Computed values

formula, case, method, remark, result
isolated Na⁰–Os⁰ atom pair, "lowest-energy state found, separate α and β spatial orbitals", scalar-relativistic Hartree-Fock, unlike r2SCAN's, Nα − Nβ at R = 0.5 Å 3; Nα − Nβ at R = 0.9 Å 1; Nα − Nβ at R = 1 Å 3; Nα − Nβ at R = 1.6 Å 3
isolated Si⁰–Ba⁰ atom pair, "lowest-energy state found, separate α and β spatial orbitals", scalar-relativistic r2SCAN, -, Nα − Nβ at R = 0.6 Å 2; Nα − Nβ at R = 0.7 Å 4; Nα − Nβ at R = 0.8 Å 4; Nα − Nβ at R = 0.9 Å 4; Nα − Nβ at R = 1 Å 4; Nα − Nβ at R = 1.1 Å 0.00
an isolated pair of neutral Cs and Os atoms, "lowest electronic state found, spin-unrestricted", scalar-relativistic r2SCAN, -, Nα − Nβ at R = 1.5 Å 1; Nα − Nβ at R = 1.6 Å 1; Nα − Nβ at R = 1.8 Å 1; Nα − Nβ at R = 2 Å 1; Nα − Nβ at R = 2.2 Å 3; Nα − Nβ at R = 2.4 Å 3
isolated Be⁰–V⁰ atom pair, "lowest-energy state found, separate α and β spatial orbitals", scalar-relativistic PBE0, unlike r2SCAN's, Nα − Nβ at R = 1.3 Å 1
an isolated pair of neutral Ar and Ti atoms, "lowest electronic state found, spin-unrestricted", scalar-relativistic Hartree-Fock, unlike r2SCAN's, Nα − Nβ at R = 0.25 Å 2; Nα − Nβ at R = 0.3 Å 2; Nα − Nβ at R = 0.35 Å 2; Nα − Nβ at R = 1 Å 6; Nα − Nβ at R = 1.8 Å 2; Nα − Nβ at R = 2 Å 2
an isolated pair of neutral Mn and Lu atoms, "lowest electronic state found, spin-unrestricted", scalar-relativistic MP2, "less sure, as one determinant describes the pair poorly; unlike r2SCAN's", Nα − Nβ at R = 1.6 Å 0.00; Nα − Nβ at R = 1.8 Å 0.00
isolated Ni⁰–Pd⁰ atom pair, "lowest-energy state found, separate α and β spatial orbitals", scalar-relativistic CCSD(T), unlike r2SCAN's, Nα − Nβ at R = 1.5 Å 0.00
an isolated pair of neutral Ni and Lu atoms, "lowest electronic state found, spin-unrestricted", scalar-relativistic Hartree-Fock, unlike r2SCAN's, Nα − Nβ at R = 0.4 Å 3; Nα − Nβ at R = 0.9 Å 3
an isolated pair of neutral Pd and Ir atoms, "lowest electronic state found, spin-unrestricted", scalar-relativistic LDA, unlike r2SCAN's, Nα − Nβ at R = 0.7 Å 1
an isolated pair of neutral Ca and Zn atoms, "lowest electronic state found, spin-unrestricted", scalar-relativistic r2SCAN, -, Nα − Nβ at R = 1.8 Å 2; Nα − Nβ at R = 2 Å 2; Nα − Nβ at R = 2.2 Å 2; Nα − Nβ at R = 2.4 Å 2; Nα − Nβ at R = 2.6 Å 0.00; Nα − Nβ at R = 2.8 Å 0.00
isolated K⁰–Lu⁰ atom pair, "lowest-energy state found, separate α and β spatial orbitals", scalar-relativistic ωB97M-V, unlike r2SCAN's, Nα − Nβ at R = 0.4 Å 0.00; Nα − Nβ at R = 1.1 Å 2; Nα − Nβ at R = 1.2 Å 2; Nα − Nβ at R = 1.3 Å 2; Nα − Nβ at R = 1.4 Å 2
an isolated pair of neutral Be atoms, "lowest electronic state found, spin-unrestricted", scalar-relativistic Hartree-Fock, unlike r2SCAN's, Nα − Nβ at R = 1.8 Å 0.00
isolated Be⁰–Sn⁰ atom pair, "lowest-energy state found, separate α and β spatial orbitals", scalar-relativistic r2SCAN, -, Nα − Nβ at R = 0.4 Å 0.00; Nα − Nβ at R = 0.45 Å 0.00; Nα − Nβ at R = 0.5 Å 0.00; Nα − Nβ at R = 0.6 Å 2; Nα − Nβ at R = 0.7 Å 2; Nα − Nβ at R = 0.8 Å 2
isolated Be⁰–La⁰ atom pair, "lowest-energy state found, separate α and β spatial orbitals", scalar-relativistic r2SCAN, -, Nα − Nβ at R = 0.125 Å 1; Nα − Nβ at R = 0.15 Å 1; Nα − Nβ at R = 0.2 Å 1; Nα − Nβ at R = 0.25 Å 1; Nα − Nβ at R = 0.3 Å 1; Nα − Nβ at R = 0.35 Å 1
an isolated pair of neutral V and In atoms, "lowest electronic state found, spin-unrestricted", scalar-relativistic Hartree-Fock, unlike r2SCAN's, Nα − Nβ at R = 0.9 Å 4; Nα − Nβ at R = 1 Å 4; Nα − Nβ at R = 1.3 Å 6; Nα − Nβ at R = 1.4 Å 6; Nα − Nβ at R = 1.5 Å 6; Nα − Nβ at R = 1.6 Å 6
isolated Se⁰–Tl⁰ atom pair, "lowest-energy state found, separate α and β spatial orbitals", scalar-relativistic LDA, unlike r2SCAN's, Nα − Nβ at R = 0.4 Å 3; Nα − Nβ at R = 0.45 Å 1
isolated Al⁰–Ti⁰ atom pair, "lowest-energy state found, separate α and β spatial orbitals", scalar-relativistic Hartree-Fock, unlike r2SCAN's, Nα − Nβ at R = 0.8 Å 5; Nα − Nβ at R = 1.1 Å 5; Nα − Nβ at R = 1.6 Å 5
isolated Ca⁰–Br⁰ atom pair, "lowest-energy state found, separate α and β spatial orbitals", scalar-relativistic r2SCAN, -, Nα − Nβ at R = 1.2 Å 1; Nα − Nβ at R = 1.3 Å 1; Nα − Nβ at R = 1.4 Å 1; Nα − Nβ at R = 1.5 Å 1; Nα − Nβ at R = 1.6 Å 1; Nα − Nβ at R = 1.8 Å 1
isolated Ni⁰–Ga⁰ atom pair, "lowest-energy state found, separate α and β spatial orbitals", scalar-relativistic r2SCAN, "spin-contaminated, so the true ground state's may differ", Nα − Nβ at R = 1.1 Å 1
isolated Co⁰–Pt⁰ atom pair, "lowest-energy state found, separate α and β spatial orbitals", scalar-relativistic PBE0, unlike r2SCAN's, Nα − Nβ at R = 0.6 Å 3
isolated Cd⁰–Au⁰ atom pair, "lowest-energy state found, separate α and β spatial orbitals", scalar-relativistic PBE0, unlike r2SCAN's, Nα − Nβ at R = 0.5 Å 3
an isolated pair of neutral Cl and Lu atoms, "lowest electronic state found, spin-unrestricted", scalar-relativistic r2SCAN, -, Nα − Nβ at R = 0.7 Å 0.00; Nα − Nβ at R = 0.8 Å 0.00; Nα − Nβ at R = 0.9 Å 2; Nα − Nβ at R = 1.2 Å 2; Nα − Nβ at R = 1.3 Å 0.00; Nα − Nβ at R = 1.4 Å 0.00
isolated Fe⁰–Cs⁰ atom pair, "lowest-energy state found, separate α and β spatial orbitals", scalar-relativistic r2SCAN, -, Nα − Nβ at R = 0.3 Å 1; Nα − Nβ at R = 0.35 Å 3; Nα − Nβ at R = 0.4 Å 1; Nα − Nβ at R = 0.45 Å 1; Nα − Nβ at R = 0.5 Å 1; Nα − Nβ at R = 0.6 Å 1
isolated Sr⁰–I⁰ atom pair, "lowest-energy state found, separate α and β spatial orbitals", scalar-relativistic r2SCAN, -, Nα − Nβ at R = 1.4 Å 3; Nα − Nβ at R = 1.6 Å 1; Nα − Nβ at R = 1.8 Å 1; Nα − Nβ at R = 2 Å 1; Nα − Nβ at R = 2.2 Å 1; Nα − Nβ at R = 2.4 Å 1